Calculations on breakdown of Al(C2H5)I2 already adsorbed on Al-terminated θ-CuAl2(001) into co-products AlI2* and C2H5* with RPBE//rev-vdW-DF2 yield an activation barrier from the adsorbed reactant of 0.92 eV and an energy of the transition state relative to the gas-phase reactant of -0.16 eV. Calculations on oxygen vacancy (V_O) close to the interface between amorphous HfO2 and amorphous InGa3Zn2O8 (at a depth of 0.7 Å in amorphous InGa3Zn2O8 from interface 1, with 1 Ga, 1 Hf and 1 Zn nearest neighbors, E_F = E_VBM of a-InGa3Zn2O8, relative to molecular O2) with HISS (remark: one site in one model; not checked against measurements) yield a formation energy (charge 0) of 3.54 eV. Calculations on the reaction Hdmpd* → dmpd* + H* on Ru(0001) (Hdmpd: 2,4-dimethyl-1,3-pentadiene, dmpd: 2,4-dimethylpentadienyl) with harmonic transition-state theory on r2SCAN+rVV10//rev-vdW-DF2 (remark: the same calculation in rev-vdW-DF2 missed its lab check on barriers) yield a log10 of the forward rate constant in s⁻¹ (200 °C) of 9.3, a log10 of the forward rate constant in s⁻¹ (300 °C) of 9.9, a log10 of the forward rate constant in s⁻¹ (400 °C) of 10.4, a log10 of the backward rate constant in s⁻¹ (300 °C, per site at unit coverages) of 3.2 and a log10 of the reaction probability per collision from the gas (300 °C) of 0.0. With HSE06 on r2SCAN geometries, we obtain for an In atom (bonded to 6 O; 2.61 Å from the defect) at interstitial H (charge +1; as a hydroxyl; nearest metals Zn at 2.2 Å, Ga at 2.4 Å, Zn at 2.4 Å, In at 2.6 Å and In at 2.8 Å) in amorphous 2:1:1 indium-gallium-zinc oxide (remark: such values missed their lab check, which had only other elements; a learned potential made the glass) a quadrupole coupling C_Q of ¹¹⁵In of 102 MHz.